Computed values

PBE+D3(BJ) predicts that PtS2Se2Sn [Pm] (biaxial ε_∥ = +4.5%, (001) plane) has an energy relative to the unstrained cell of 34.56 meV/atom and a mean in-plane stress, positive in tension of 5.716 GPa.